{"compound": "Co4Ir3", "space_group": "Immm", "system": "dilute-limit Sn incorporation", "method": "r²SCAN", "enthalpy of dissolution per Sn atom [eV]": -0.03, "ΔH_sol(Sn) at saturation [eV]": 0.48, "ΔV_rel(Sn) [Å³]": 6.5}